Computed values

compound & case & theory & result \\
\hline
gaseous Se(OH)⁻ & singlet, anion of: hydroxoselenium & ωB97X-D3(BJ) & internuclear separation R(Se–O) 1.898 Å \\
gaseous SeOCl2⁺ & doublet, cation of: dichlorooxoselenium & ωB97X-D3(BJ) & internuclear separation R(Se–O) 1.682 Å; r(Se-Cl) (center to ligand) 2.084 Å; Cl–Se–Cl interatomic angle 102 degrees; Cl–Se–O angle 104 degrees \\
gaseous SeOF2 & name: difluorooxoselenium & ωB97X-D3(BJ) & internuclear separation R(Se–O) 1.573 Å; r(Se-F) (center to ligand) 1.731 Å; F–Se–F interatomic angle 92 degrees; F–Se–O angle 104 degrees \\
gaseous SeOCl2⁻ & doublet, anion of: dichlorooxoselenium & ωB97X-D3(BJ) & internuclear separation R(Se–O) 1.620 Å; r(Se-Cl) (center to ligand) 2.459 Å; Cl–Se–Cl interatomic angle 164 degrees; Cl–Se–O angle 98 degrees \\
gaseous Se(OMe)2⁻ & doublet, anion of: dimethoxoselenium & ωB97X-D3(BJ) & r(Se-O) (center to ligand) 1.989 Å; O–Se–O interatomic angle 163 degrees \\
gaseous Se(OtBu)2 & - & PBE0-D3(BJ) & distance from the central Se to the ligand O atom 1.778 Å; q(Se) of the central atom, IAO 0.65 e; Bader charge of the central Se atom 0.96 e \\
gaseous SeOF4⁺ & doublet, cation of: tetrafluorooxoselenium & ωB97X-D3(BJ) & internuclear separation R(Se–O) 1.702 Å; smallest selenium–fluorine internuclear separation (central atom to ligand) 1.641 Å; longest center-to-ligand Se–F distance 1.673 Å; smallest F–Se–F bond angle 92 degrees; max. bond angle F-Se-F 174 degrees; smallest F–Se–O valence angle 87 degrees \\
gaseous Se(OEt)⁻ & singlet, anion of: ethoxoselenium & ωB97X-D3(BJ) & internuclear separation R(Se–O) 1.879 Å \\